DFT results

TaSi2 (tantalum disilicide) (space group P3212, #153), Mg(Ta) defect, 1 in 9 by r²SCAN+rVV10 → electronic DOS in a window of about ±0.4 eV centered on the Fermi energy 0.259 states/eV per atom
In2GaAs2Sb (space group I-4m2), Pb substituting for In, 1 in 10 by MS-PBEl (remark: doubtful: it includes the strain energy of another functional's geometry) → substitution energy 1.03 eV
Ta2MnS4Se2 (space group P3m1, #156), Zr(Ta) defect (site 1 of 2), 1 in 8 by HSE06 (remark: not the ground state) → electronic DOS in a window of about ±0.4 eV centered on the Fermi energy 0.263 states/eV per atom, spin polarization near the Fermi level 18.30 %, total magnetic moment per cell 15.93 μB, largest atomic spin magnetic moment 3.765 μB
VNb2N3 (space group R32, #155), Vac(V)⁰ defect, 24-atom cell by vdW-DF-cx → electronic DOS in a window of about ±0.4 eV centered on the Fermi energy 0.289 states/eV per atom